First-principles data

A neutral Mg vacancy in RbMgBO3 (P63/mmc, hexagonal) (supercell of 36 atoms) was studied in mBJ, where its net magnetic moment of the simulation cell (spin only) equals 2 μ_B and its maximum spin magnetic moment on a single atom equals 0.169 μ_B.

Within r2SCAN, a Sn atom occupying a Ga lattice site (site 3 of 5) in Ga5AlP6 (P3m1, trigonal) (20% Sn doping) (remark: doubtful) is found to have a net magnetic moment of the simulation cell (spin only) of 0.946 μ_B.

A neutral Te vacancy in MoSTe (P-3m1, trigonal) ((0001) biaxial strain ε = -0.8% (indexed on the ordered crystal's axes), 24 atoms per cell) was studied in optB86b-vdW (remark: doubtful), where its net magnetic moment of the simulation cell (spin only) equals 0.121 μ_B and its maximum spin magnetic moment on a single atom equals 0.037 μ_B.

Within optB88-vdW, a Mo atom occupying a Nb lattice site in TaNbO5 (Pm, monoclinic) (substitution level 1/4) (remark: doubtful: the moment doesn't fit the electron count, so bands are partly filled on this k-mesh) is found to have a net magnetic moment of the simulation cell (spin only) of 0.778 μ_B and a maximum spin magnetic moment on a single atom of 0.550 μ_B.

A neutral Na vacancy in ordered NaCl0.5Br0.5 (R-3m, rhombohedral) (supercell of 28 atoms) was studied in PBE, where its net magnetic moment of the simulation cell (spin only) equals 0.962 μ_B and its maximum spin magnetic moment on a single atom equals 0.142 μ_B.

An In atom occupying a Si lattice site in TiSiC2 (R3m, rhombohedral) (substitution level 1/7) was studied in LDA (remark: doubtful), where its net magnetic moment of the simulation cell (spin only) equals 0.000 μ_B and its maximum spin magnetic moment on a single atom equals 0.000 μ_B.

Within LDA, a neutral Cd vacancy in Cd2SnO4 (Fd-3m) (28-atom cell) is found to have a net magnetic moment of the simulation cell (spin only) of 1.995 μ_B and a maximum spin magnetic moment on a single atom of 0.151 μ_B.

A neutral Al vacancy in aluminium antimonide (supercell of 32 atoms) was studied in PBE (remark: doubtful), where its net magnetic moment of the simulation cell (spin only) equals 0.078 μ_B and its maximum spin magnetic moment on a single atom equals 0.002 μ_B.

Within PBEsol, a Pb atom occupying an In lattice site in ordered InP0.5As0.5 (P-4m2, tetragonal) (6.25% Pb doping) (remark: doubtful) is found to have a net magnetic moment of the simulation cell (spin only) of 0.500 μ_B and a maximum spin magnetic moment on a single atom of 0.057 μ_B.

Within HSE06, Nb substituting for Mo in a sheet of MoS2 (1 in 12) (remark: doubtful) is found to have a net magnetic moment of the simulation cell (spin only) of 1 μ_B.

Hg substituting for Al in GaAlPSb (P3m1) (11.1% Hg) was studied in HSE06, where its net magnetic moment of the simulation cell (spin only) equals 2.991 μ_B and its maximum spin magnetic moment on a single atom equals 0.172 μ_B.

An As atom occupying a Si lattice site (site 8 of 9) in ordered Ge0.25Si0.75 (P3m1, trigonal) (substitution level 1/36) was studied in HSEsol (remark: doubtful), where its net magnetic moment of the simulation cell (spin only) equals 0.500 μ_B and its maximum spin magnetic moment on a single atom equals 0.005 μ_B.

Ag substituting for Ge in rutile GeO2 (P42/mnm) (under -2% of biaxial strain in the (001) plane, 1 in 8) was studied in PBE+D3 (remark: doubtful), where its net magnetic moment of the simulation cell (spin only) equals 0.500 μ_B and its maximum spin magnetic moment on a single atom equals 0.177 μ_B.

An Al atom occupying a Cd lattice site in cadmium selenochromite (I41/amd, tetragonal) (substitution level 1/4) was studied in PBEsol (remark: doubtful: the moment doesn't fit the electron count, so bands are partly filled on this k-mesh), where its net magnetic moment of the simulation cell (spin only) equals 24.22 μ_B and its maximum spin magnetic moment on a single atom equals 2.972 μ_B.

A N atom occupying an O lattice site (2-fold site) in digold trioxide (Fdd2, orthorhombic) (16.7% N doping) was studied in PBE, where its net magnetic moment of the simulation cell (spin only) equals 1 μ_B.

Within PBE+D3(BJ), Al substituting for Si in GeSi2N4 (I-42d) (1 in 8) is found to have a net magnetic moment of the simulation cell (spin only) of 0.997 μ_B and a maximum spin magnetic moment on a single atom of 0.086 μ_B.